DFT results

Cs2Pb2ClBr5 (Fmm2) was studied in SevenNet-l3i5 (machine-learned potential), where its enthalpy of formation equals -1.4 eV atom⁻¹.
An ultrathin sheet of VOBr was studied in DFT-r2SCAN, where its ionization energy equals 5.6 eV.